Calculated properties

* Y2RuIrGe2 [Pmc21]: r²SCAN states at the Fermi level 0.44 per eV per atom
* Ag3Rb4Cl10 [I4/mmm]: r2SCAN+rVV10 states at the Fermi level 0.26 per eV per atom
* Ba6P2Br3Cl [C2/m]: r2SCAN+rVV10 states at the Fermi level 0.36 per eV per atom
* In3Pd12Mg [P4/mmm]: r²SCAN states at the Fermi level 0.78 per eV per atom